First-principles data

When the (11-20) surface of NaGeBiTe3 in P3m1 (6.5 Å film) is calculated with r²SCAN, the conduction band minimum below the vacuum level is 4.05 eV.
When the neutral oxygen vacancy (next to 1 Ge, 1 Hf and 1 Si) in Hf2GeSiO8 in #65 (24-atom host supercell, chemical potentials taken from the elemental phases) is calculated with HSE06 (remark: doubtful: it includes the strain energy of another functional's geometry), the E_form is 3.92 eV.
We ran PBEsol on a (11-20)-cut slab of PdAuCuSn2 (~9 Å thick, indexed on the ordered crystal's axes, outermost Sn replaced by Bi) and found that its DOS within ~0.2 eV of EF is 0.395 states/eV per atom.
We ran r²SCAN on a titanium atom occupying a zirconium lattice site in Sc3ZrSn2N2 in #156 (1 of 4 replaced) and found that its ΔE_sub is 0.37 eV.
When the neutral indium vacancy (site 3 of 3) in Sc5In3N8 in #47 (supercell size: 32 atoms) is calculated with LDA (remark: doubtful: the moment doesn't fit the electron count, so bands are partly filled on this k-mesh), the M_tot per cell is 0.653 μ_B and the max. atomic spin moment ms is 0.055 μ_B.
When Ti3MoCo2 in #123 is calculated with N12, the volume is 13.6 Å³ per atom.
When a neutral S vacancy (site 1 of 4) in Ti2WMoS8 in Imm2 (24-atom cell, from the pure elements) is calculated with optB88-vdW (remark: doubtful: it includes the strain energy of another functional's geometry), the E_form is 3.63 eV.
When the (100) surface of Cd5S4Se in I-4 (13.9 Å film) is calculated with PBEsol, the conduction band minimum below the vacuum level is 4.99 eV.